a Ga dangling bond (backed by three N) with Zn in place of the Ga near the interface of SiO2 on the polar faces of Al0.25Ga0.75N (0.6 Å into the Al0.25Ga0.75N from interface 1, the metal face, (0001), of Al0.25Ga0.75N against SiO2) was studied in HSE (remark: one site in one model; shallow levels aren't counted), where its stable charge from the valence band maximum to the conduction band minimum of Al₀.₂₅Ga₀.₇₅N equals 0.00 e.
Within RPBE, an individual Ni atom on the (100) surface of Fe is found to have an energy change when the adatom swaps with a surface atom of 0.153 eV.
Within LAK on r²SCAN geometries, Si3Ge (P-4m2) with As on 1.04% of the Si sites (3.8×10²⁰ cm⁻³) (ordered alloy, periodic array of neutral dopants, site beside 2 Si and 2 Ge, at the undoped r2SCAN lattice, site symmetry mm2, no spin-orbit coupling) (remark: not checked against measurements; another form is close in energy, and other methods may prefer it) is found to have a doped-to-undoped band velocity ratio at the Fermi surface, corrected for supercell band folding of 0.97, a spectral weight of the unfolded band at the Fermi surface of 92 %, an As character of the band at the Fermi surface of 3.4 % and a contribution of the replaced host atom to the band at the Fermi surface before doping of 0.7 %.
a shorted capacitor of wurtzite AlN (0001) between Ti-ended TiN(111) electrodes (8 cation planes thick, rock-salt TiN strained to fit the film, abrupt single-domain model, with 1/3 N added for each outermost cation at its top interface, polarized toward the top interface) was studied in r²SCAN+rVV10 (remark: not checked against measurements; sensitive to spin in the reference capacitor), where its top-interface n-type SBH change from its stoichiometric value equals 0.52 eV.